A P atom (bonded to 3 Cl, and to Ti of the surface) of intact adsorbed PCl3 on bare TiSi<sub>2</sub> (001) substrate (C54 phase) (coverage = 0.64/nm2) was studied in RPBE ΔSCF on r2SCAN+rVV10 geometries (remark: its lab check passed, but had no case like this; the thin slab distorts; the surface is metastable, as it has a lower form; at best metastable, as a reacted form is lower), where its P 2p3/2 binding energy (referenced to the Fermi level, calibrated to one measured line) equals 131.82 eV.

A P atom (bonded to 4 W of the surface) of reacted PCl3 (split into P (on W) and 3 × Cl (on W)) on bare W(110) slab (coverage = 0.88/nm2) was studied in PBEsol ΔSCF on r2SCAN+rVV10 geometries (remark: its lab check passed, but had no case like this; other products may be lower), where its P 2p3/2 binding energy (referenced to the Fermi level, calibrated to one measured line) equals 128.38 eV.

A surface P atom (bonded to 3 In, and to Ti of the adsorbate; 0.2 Å below the adsorbate-free surface's top heavy atom) beside the adsorbed product of the step Ti(NMe2)4 → Ti(NMe2)3* + NMe2* on bare InP (110) substrate (coverage = 0.68/nm2) was studied in HSE06 ΔSCF on r2SCAN+rVV10 geometries (remark: its lab check passed, but had no case like this; the product may have lower forms), where its P 2p3/2 binding energy (referenced to the vacuum level of the adsorbate-free surface, calibrated to one measured line) equals 133.41 eV and its P 2p3/2 binding energy shift relative to the substrate peak equals 0.07 eV.